Within r²SCAN, ordered Hf0.5Zr1.5MoSi2 [Amm2] is found to have an electronic DOS in a window of about ±0.2 eV centered on the Fermi energy of 0.330 states/eV per atom. Within GGA-PBEsol, ordered In0.4Al0.6P [R3m] (+2% biaxial strain in the (0001) plane, other dimensions held) is found to have a calculated band gap of 1.2 eV.